C24H18N6 (space group P-1, #2), at 1.5 GPa; r²SCAN; calculated E_gap: 0.20 eV
HfO2 (space group P4_2/nmc, #137), -1.6% uniaxial strain along [110]; HSE06+BSE; index of refraction n at a wavelength of 589 nm accounting for electron-hole attraction: 2.299; vs experiment: unstrained HfO2 (phase not stated): refractive index = 1.95 (infrared)
TaWV2C4 (space group C2/m); r²SCAN+D3(BJ); enthalpy of formation: -0.44 eV/atom
SrMgCoGa2 (space group P4/mmm), no spin; r²SCAN (remark: doubtful: the average over energy may be far from the value at the Fermi level itself, and can even change the other way); density of electronic states g(E) within roughly 0.4 eV on either side of the Fermi level: 0.563 states/eV per atom